Q: What does BEEF-vdW give for the (100) face of barium magnesium germanide Ba3MgGe2 (Ibam) (11.5 Å slab) (remark: doubtful: it includes the strain energy of another functional's geometry)?
A: The γ_surf is 0.60 J m⁻².

Q: What does r²SCAN give for the (110) face of zirconium cobalt silicide Zr2Co3Si4 (Cmce) (7.2 Å slab)?
A: The γ_surf is 2.32 J m⁻².

Q: What does HSE give for the (001) face of La-Y-Au compound La3Y2Au3 (Immm) (10.9 Å slab) (remark: doubtful: it includes the strain energy of another functional's geometry)?
A: The γ_surf is 1.29 J m⁻².

Q: What does EAM (force field) give for the (10-10) surface of Ti2CuAl3 (P63/mmc) (13.3 Å film)?
A: The γ_surf is 1.08 J m⁻².

Q: What does HSE give for the (010) face of strontium zirconium tin oxide Sr2ZrSnO6 (P2_1/c) (8.7 Å slab)?
A: The γ_surf is 1.29 J m⁻².

Task: estimate the r²SCAN result for the (010) HgAg2GeS3Se surface (Cm) (15.9 Å slab).
Answer: γ_surf 0.32 J m⁻²

Task: estimate the HSE result for the (010) face of Sr-Mg-Al compound Sr3Mg2Al4 (C2/m) (7.2 Å slab) (remark: doubtful: it includes the strain energy of another functional's geometry).
Answer: γ_surf 0.75 J m⁻²

Task: estimate the mBEEF result for the (010) Ga2InBAs4 surface (Cm) (3.9 Å slab) (remark: doubtful: it includes the strain energy of another functional's geometry).
Answer: γ_surf 0.36 J m⁻²

Q: What does WC give for the (110) surface of TiVZn4 (P4/mmm) (7.7 Å film) (remark: doubtful: it includes the strain energy of another functional's geometry)?
A: The γ_surf is 2.11 J m⁻².

Task: estimate the GGA-PBEsol result for the (100) face of barium ruthenium zinc phosphide BaRuZnP (P4/nmm) (4.0 Å slab).
Answer: γ_surf 1.10 J m⁻²

Q: What does GGA-PBEsol give for the (100) surface of V3W3Mo2 (Immm) (6.1 Å film) (remark: doubtful: the cells may differ in a second way, such as a distortion that only some of them made, so their differences needn't come from the stated change)?
A: The γ_surf is 3.67 J m⁻².

Q: What does HSE12s give for the (110) face of vanadium gold sulfide V2AuS4 (Imm2) (15.3 Å slab) (remark: doubtful: it includes the strain energy of another functional's geometry)?
A: The γ_surf is 0.72 J m⁻².

Task: estimate the MACE-MPA-0 (machine-learned potential) result for the (11-20) face of barium tin telluride Ba2SnTe3 (P-3m1) (11.9 Å slab).
Answer: γ_surf 0.38 J m⁻²

Task: estimate the PET-OMat-S (machine-learned potential) result for the (11-20) surface of NiSiP2 (P3m1) (3.4 Å film).
Answer: γ_surf 0.88 J m⁻²

Q: What does r²SCAN give for the (110) ordered Ba0.5Ca0.5Au surface (P4/mmm) (8.0 Å slab)?
A: The γ_surf is 0.56 J m⁻².

Task: estimate the GGA-PBEsol result for the (001) surface of BiRhO3 (Pnma) (8.0 Å film).
Answer: γ_surf 1.03 J m⁻²

Task: estimate the LDA result for the (101) face of Nb-Sn compound Nb4Sn3 (I4/mmm) (10.6 Å slab) (remark: doubtful: it includes the strain energy of another functional's geometry).
Answer: γ_surf 2.03 J m⁻²

Q: What does r²SCAN give for the (110) face of Ag-In compound Ag8In3 (C2/m) (7.4 Å slab)?
A: The γ_surf is 0.80 J m⁻².

Q: What does r2SCAN+SOC give for the (001) face of Nb-Sn compound Nb2Sn (I4/mmm) (18.1 Å slab)?
A: The γ_surf is 3.25 J m⁻².

Q: What does GGA-PBEsol give for the (010) surface of GaO (Immm) (6.0 Å film)?
A: The γ_surf is 0.59 J m⁻².

Task: estimate the N12 result for the (100) Sc3Se2S surface (Immm) (3.7 Å slab) (remark: doubtful: it includes the strain energy of another functional's geometry).
Answer: γ_surf 0.79 J m⁻²

Task: estimate the LDA result for the (100) face of vanadium tungsten silicide V2WSi2 (P4/mbm) (12.9 Å slab) (remark: doubtful: it includes the strain energy of another functional's geometry).
Answer: γ_surf 2.82 J m⁻²

Q: What does HSE give for the (11-20) surface of Ta3AsP2 (P-6m2) (5.0 Å film) (remark: doubtful: it includes the strain energy of another functional's geometry)?
A: The γ_surf is 2.39 J m⁻².

Q: What does PBEsol+D3(BJ) give for the (11-20) face of KBS2 (potassium metathioborate) (R-3c) (7.8 Å slab) (remark: doubtful: it includes the strain energy of another functional's geometry)?
A: The γ_surf is 0.42 J m⁻².